Formula; System; Theory; Remark; Result
reconstructed (001) facet of bare monoclinic HfO₂; recoil ejection of O from the surface, kick along the outward normal to the O atom, which has 4 O-Hf bonds to the surface and lies 2.13 Å below the highest atom, 1.06 nm² cell at 0 K, one trajectory after a recoil of 13.89 eV; r²SCAN molecular dynamics; -; "kinetic energy of the O along the normal (at 39.92 fs) 2.31 eV; kinetic energy of the O along the normal (at 50.64 fs) 1.45 eV; kinetic energy of the O along the normal (at 63.73 fs) 0.98 eV; kinetic energy of the O along the normal (at 79.03 fs) 0.74 eV"
OH-terminated α-cristobalite SiO₂(101) with 4.9 single Si-OH groups per nm²; band of the antisymmetric deformation of CH3 bonded to N (12 modes per cell) at the reacting site after the step O-SiMe3* + Sn(NMe2)4 → O-Sn(NMe2)3* + SiMe3(NMe2) (earlier: SiMe3(NMe2) binds at O-H and loses NMe2 as HNMe2), 1.6 nm² cell; r²SCAN+rVV10; "such values missed their lab check in r2SCAN+rVV10; the product may have lower forms"; "harmonic wavenumber (intensity-weighted mean) 1483 cm-1; harmonic wavenumber with D in place of H 1066 cm-1"
reaction Ir(cod)(Cp)* + O* → Ir(cyclo[CCH₂CH₂CHCHCH₂CH₂CH])(Cp)* + OH* on Ir(100); cod: 1,5-cyclooctadiene; RPBE//rev-vdW-DF2; "this method puts whole depositions too far uphill; an adsorbate's ring lies on the surface, and has nearly left its metal"; reaction energy (each species adsorbed separately) -2.04 eV